First-principles data

Task: estimate the transition-state theory on r2SCAN+rVV10 result for the reaction RuCpEt(CO)2 → Ru(C5H5)Et(CO)* + CO* (RuCpEt(CO)2 = dicarbonyl(cyclopentadienyl)(ethyl)ruthenium) at a full inhibitor layer of butanethiol (bound by BuSH → C4H9S* + ½ H2; 5.6 per nm²), less one molecule per cell, on clean TiN(100) (10 Pa gas pressure, 1.78 nm² cell) (remark: not checked against measurements; a higher saddle may lie on the way; a spectator ligand has slipped on or left its metal; an unconfirmed saddle; its electronic state is in doubt; the inhibitors move aside, over an unknown barrier; the reference layer relaxed to a lower form; with estimated vibrations).
Answer: log10 of the attempt frequency for reaction from the adsorbed state in s⁻¹ at 250 °C 12.0 and base-10 logarithm of the unimolecular rate constant from the adsorbed state in s⁻¹ at 250 °C -15.5

Task: estimate the transition-state theory on r2SCAN+rVV10 result for the reaction HfCp(NMe2)3 → Hf(C5H5)(NMe2)2* + NMe2* (HfCp(NMe2)3 = (cyclopentadienyl)tris(dimethylamido)hafnium) at a full inhibitor layer of benzenethiol (bound by PhSH → C6H5S* + ½ H2; 1.9 per nm²) on bare Ru(0001) (1.57 nm² cell, gas at 10 Pa) (remark: not checked against measurements; the inhibitors move aside, over an unknown barrier; with estimated vibrations).
Answer: log10 of the attempt frequency for reaction from the adsorbed state in s⁻¹ at 250 °C 8.4 and base-10 logarithm of the unimolecular rate constant from the adsorbed state in s⁻¹ at 250 °C -10.9

Task: estimate the transition-state theory on r2SCAN+rVV10 result for the reaction HfCp(OMe)3 → Hf(C5H5)(OMe)2* + OMe* (HfCp(OMe)3 = (cyclopentadienyl)trimethoxohafnium) at a full inhibitor layer of aniline (bound by aniline → C6H6N* + ½ H2; 2.7 per nm²) on clean tungsten (110) surface (10 Pa gas pressure, 1.48 nm² cell) (remark: not checked against measurements; from a constrained structure, not a true saddle; with estimated vibrations).
Answer: log10 of the attempt frequency for reaction from the adsorbed state in s⁻¹ at 250 °C 8.2 and base-10 logarithm of the unimolecular rate constant from the adsorbed state in s⁻¹ at 250 °C -20.9

Q: What does transition-state theory on r2SCAN+rVV10 give for the reaction MoCl5 → MoCl4* + Cl* at a full inhibitor layer of (dimethylamino)dimethyl(3,3,3-trifluoropropyl)silane (bound by SiMe2(C2H4CF3)(NMe2) → SiC7H15NF3* + ½ H2; 2.0 per nm²) on clean molybdenum (110) surface (10 Pa gas pressure, 1.54 nm² cell) (remark: not checked against measurements; from a constrained structure, not a true saddle; the adsorbed precursor is ionized, so this holds only at about one per cell; the top may be a constrained point on the way into the layer; with estimated vibrations)?
A: The log10 of the attempt frequency for reaction from the adsorbed state in s⁻¹ at 400 °C is 12.4 and the base-10 logarithm of the unimolecular rate constant from the adsorbed state in s⁻¹ at 400 °C is 5.0.

Task: estimate the transition-state theory on r2SCAN+rVV10 result for the reaction [C5H7O2]* + Ru(chd)(CO)3 → [C5H7O2]Ru(chd)(CO)2* + CO (Ru(chd)(CO)3 = tricarbonyl(1,3-cyclohexadiene)ruthenium) at a full inhibitor layer of acetylacetone (enol) (bound by Hacac → C5H7O2* + ½ H2; 2.7 per nm²), less one molecule per cell, on clean copper (111) surface (10 Pa gas pressure, 1.48 nm² cell) (remark: not checked against measurements; from a constrained structure, not a true saddle; with estimated vibrations).
Answer: log10 of the attempt frequency for reaction from the adsorbed state in s⁻¹ at 250 °C 13.1 and base-10 logarithm of the unimolecular rate constant from the adsorbed state in s⁻¹ at 250 °C 1.7